With optB86b-vdW, we obtain for the (110) surface of CaLaAgTe3 in P21/m (7.7 Å film) (remark: doubtful: it includes the strain energy of another functional's geometry) a γ_surf of 0.69 J m⁻². With r²SCAN+rVV10, we obtain for a (11-20) slab of AlAgCo2 in P3m1 (slab thickness = 4.0 Å) a magnetization M of 0.99 μ_B/atom.